Simulation summary

At the GGA-PBEsol level, ZnSb₂SeSCl₂ in Cm shows a mean bond length between the Zn site and its 12 nearest neighbours of 3.354 Å.